Computed values

HSE06+BSE run on hexagonal RbS₂Sc in P6₃/mmc finished: ground-state direct-exciton binding energy = 0.595 eV, first bright exciton energy EX = 3.042 eV, n(589 nm) with excitonic effects = 2.617
HSE06+BSE run on C8H6Br4 in P-1 finished: ground-state direct-exciton binding energy = 1.264 eV, first bright exciton energy EX = 2.806 eV, n(589 nm) with excitonic effects = 2.052